DFT results

compound, symmetry, case, method, remark, total magnetic moment per atom [Bohr magnetons per atom]
Ni3Co3Ga2, Pmmm, -, GGA-PBEsol, -, 0.60
CsCoCrO4, No. 59, -, PBE+U, -, 0.29
Pt2PdFe9, No. 123, "ε_[001] = -0.5%, uniaxial", TM, -, 2.11
Co4CuIn5, No. 123, -, MS-PBEl, -, 0.34
vanadium dioxide, No. 42, -, HSE06+D3(BJ), -, 0.33
MnAuIn, No. 107, -, GGA-PBEsol, -, 1.20
EuCo4As3, No. 123, -, MS-PBEl, -, 0.87
Mo2WIn3O12, No. 12, -, DFT-LDA, -, 0.11
MnRuCoGa, No. 160, -, GGA-PBEsol, doubtful, 0.00
TiCo7, No. 225, "biaxial ε_∥ = -2.25%, (001) plane", r²SCAN, doubtful, 1.29
LiSmS2, No. 227, -, GGA-PBEsol, -, 1.25
RhPtNiGa, F-43m, +1.5% biaxial strain in the (110) plane, DFT-LDA, -, 0.20
Mn2NbB4, No. 71, -, DFT-LDA, -, 0.52
WV2S4Se2, No. 156, -, DFT-LDA, -, 0.15
Ba2MnNbO6, No. 225, "AFM, alternating (001) planes", AM05+SOC, -, 0.00
CoCu6, No. 166, -, DFT-LDA, -, 0.19
NbCo3NiAg, No. 160, at a pressure of 2 GPa, HSE, -, 0.88
Co2PtNi, No. 123, -, HSE, -, 1.33
SrAg2CuF8, No. 82, -, HSE, -, 0.08
Mn3Si, Fm-3m, +0.5% biaxial strain in the (001) plane, GGA-PBEsol, doubtful, 0.27
MgFe2TaO6, No. 146, -, r²SCAN, not the ground state, 0.90
MnFe2Pb3, No. 65, -, r²SCAN, -, 1.49
Fe3Ir8, No. 12, -, GGA-PBEsol, -, 0.63
CaMnO2, No. 123, ↑↑↓↓ spin order, WC, -, 0.00
Rb2CuCrCl6, No. 164, FM configuration, r²SCAN, -, 0.30
TiMnPd6, No. 123, at a pressure of 10 GPa, r²SCAN, -, 0.56
1T-Gd2CCl2, -, -, r²SCAN+SOC, -, 2.79
plutonium monotelluride, No. 221, -, WC, -, 2.97
Mn6PtAl, No. 200, -, r²SCAN, -, 2.83
VPtS4, No. 8, magnetic ordering: 120° spiral, rev-vdW-DF2, -, 0.00
C14H20CuF12N2O2, No. 13, at a pressure of 1.5 GPa, LDA+U, -, 0.02
K2FeSe2O6, R-3m, -, HSE, -, 0.36